mBEEF predicts that monoclinic SrCa2TeSe2 in Cm (remark: doubtful: it includes the strain energy of another functional's geometry) has an energy of mixing from SrCa2Te3 and SrCa2Se3 in the P-3m1 structure of 25.38 meV/atom.